Calculations on the gas-phase abstraction WH2Cp2 + Cl → WHCp2 + HCl with ωB97X-D3(BJ) yield a Hirshfeld charge on the W in the first product of 0.20 e, a Cl-H distance (new bond in the second product) of 1.28 Å, a Cl-H Mayer bond order (new bond in the second product) of 0.99 and a Hirshfeld charge on the Cl in the second product of -0.13 e.
With ωB97X-D3(BJ), we obtain for the WCl4 + HCl abstraction channel of the gas-phase H + WCl5 reaction a Hirshfeld charge on the W in the first product of 0.48 e, a H-Cl distance (new bond in the second product) of 1.28 Å and a H-Cl Mayer bond order (new bond in the second product) of 0.99.
With ωB97X-D3(BJ), we obtain for the gas-phase oxygen transfer WO2Cl2 + CO → WOCl2 + CO2 a Hirshfeld charge on the W in the first product of 0.61 e, a C-O distance (new bond in the second product) of 1.16 Å, a C-O Mayer bond order (new bond in the second product) of 2.11 and a Hirshfeld charge on the C in the second product of 0.35 e.